Simulation summary

1. RP Ba₃Zr₂O₇, unstressed: HSE06 on r²SCAN+rVV10 geometries (remark: not checked against measurements) energy relative to 2 perovskite BaZrO3 + 1 rock-salt BaO -207.7 meV per formula unit